formula & space group & functional & result \\
\hline
rhombohedral SnTl3Na3I8 & R-3m & r2SCAN+rVV10 & I 5p orbital occupancy per atom 5.4; I 5p-band center vs. VBM (occupied states) -1.66 eV \\
monoclinic Nb3CsSBr7 & P21/c & r2SCAN+rVV10 & Cs 5p orbital occupancy per atom 6.0; cesium 5p band centre (filled states only, Fermi level at zero) -8.62 eV; Nb 4d orbital occupancy per atom 4.0; niobium 4d band centre (filled states only, Fermi level at zero) -3.15 eV; S 3p orbital occupancy per atom 4.3; sulfur 3p band centre (filled states only, Fermi level at zero) -5.12 eV \\
tetragonal ordered Cu3Ge0.75Si0.25 & P4/mmm & r2SCAN & Cu 3d orbital occupancy per atom 9.7; copper 3d band centre (filled states only, Fermi level at zero) -3.50 eV; Ge 4s orbital occupancy per atom 1.6; germanium 4s band centre (filled states only, Fermi level at zero) -9.11 eV; Ge 4p orbital occupancy per atom 3.4; germanium 4p band centre (filled states only, Fermi level at zero) -4.30 eV \\
orthorhombic Sn2Ca5P6 & Pbam & r2SCAN & Sn 5s orbital occupancy per atom 1.2; Sn 5s-band center vs. VBM (occupied states) -8.68 eV; Sn 5p orbital occupancy per atom 2.4; P 3p orbital occupancy per atom 4.4; P 3p-band center vs. VBM (occupied states) -2.15 eV \\